{"compound": "low-density a-InGaZnO4 model with ρ = 5.24 g·cm⁻³", "system": "Zn atom (neighbours O at 1.81, 1.85 and 1.97 Å; nearest metal Ga at 2.89 Å; 2.44 Å from the defect) at an O vacancy (charge +2; the missing O was bonded to 2 In and 2 Zn; nearest metals In at 2.4 Å, Zn at 2.4 Å, Zn at 2.5 Å, In at 2.7 Å and Ga at 3.4 Å)", "method": "LAK on r2SCAN geometries", "remark": "such values missed their lab check; a learned potential made the glass", "⁶⁷Zn quadrupolar coupling constant C_Q [MHz]": 55.4, "quadrupole asymmetry parameter η": 0.67}
{"compound": "amorphous oxide of In and Zn in the atomic ratio 1:3", "system": "Zn atom (bonded to 4 O at 1.96 to 2.03 Å), quenched structure 1, no defects", "method": "HSE06 on r2SCAN geometries", "remark": "such values missed their lab check; a learned potential made the glass", "⁶⁷Zn quadrupolar coupling constant C_Q [MHz]": 37.6}